Calculated properties

amorphous InGaZnO$_4$, O atom (bonded to 2 In, 1 Ga and 1 Zn; 3.60 Å from the defect) at an O vacancy holding one H (charge -1; as H on metal; the missing O was bonded to 1 In, 1 Ga and 1 Zn; nearest metals In at 1.8 Å, Zn at 1.9 Å, Ga at 2.1 Å, In at 2.7 Å and In at 3.5 Å) by r2SCAN meta-GGA (remark: such values missed their lab check; a learned potential made the glass; it may ionize in a larger cell; metals trap two of the electrons, and in HSE06 such forms are almost never as stable as charge +1) => ¹⁷O C_Q 1.96 MHz, quadrupolar asymmetry parameter η$_Q$ 0.54